DFT results

## Pt(110) [Fm3̄m] on top of Ge(110) [Fd3̄m], coincidence cell 2
r2SCAN+rVV10 results
smallest cross-interface atomic separation: 2.50 Å
dipole potential step across the interface: 0.756 eV

## SrSiO₃(101̄) [C2/c] on top of Y₃TaO₇(110) [C222₁]
r2SCAN+rVV10 results
work of separation per unit area: 1.20 J/m^2
smallest cross-interface atomic separation: 1.70 Å
dipole potential step across the interface: 0.0217 eV

## V₃B₄(001) [Immm]/MgO(100) [Fm3̄m] interface, coincidence cell 2
r2SCAN+rVV10 with HSE06 band edges results
remark: this method failed a lab check: a barrier's change between two metals on one substrate
ΦBn: 2.10 eV
ΦBp: 4.60 eV

## CaF₂(111) [Fm3̄m] on top of MgSb₂O₆(001) [P4₂/mnm]
r2SCAN+rVV10 results
work of separation per unit area: 1.04 J/m^2
smallest cross-interface atomic separation: 2.05 Å
dipole potential step across the interface: -0.738 eV

## HoNi4Al (space group Cmmm)
r²SCAN results
bulk modulus K: 155 GPa

## Bi1 Ga1 Ge7 O18 (space group #2)
r²SCAN results
net magnetic moment μ: 0.0 Bohr magnetons per atom

## Zn2SnO4 (space group P4122)
r²SCAN results
E_form: -1.7 eV atom⁻¹

## Pcca BiGaO3(010) on R-3 La4Ti3O12(0001)
r2SCAN+rVV10 with HSE06 band edges results
band offset VBM(BiGaO₃) − VBM(La₄Ti₃O₁₂): 0.760 eV
band offset CBM(BiGaO₃) − CBM(La₄Ti₃O₁₂): -0.794 eV

## KBr(100) [Fm3̄m] on top of SrBi₂O₄(100) [C2/m]
r2SCAN+rVV10 results
work of separation per unit area: 0.208 J/m^2
smallest cross-interface atomic separation: 3.10 Å
dipole potential step across the interface: -0.0493 eV

## Fm-3m KF(100) on Cmce LaOS(110)
r2SCAN+rVV10 results
work of separation per unit area: 0.620 J/m^2
smallest cross-interface atomic separation: 2.41 Å
dipole potential step across the interface: -1.11 eV

## BiOBr/MoO₃ van der Waals heterostructure
r2SCAN+rVV10 results
interlayer adhesion energy: 8.02 meV Å⁻²
interlayer distance: 3.01 Å
interlayer dipole step: 0.00816 eV

## RhVO4 (space group I41md)
HSE results
calculated Eg (direct): 1.38 eV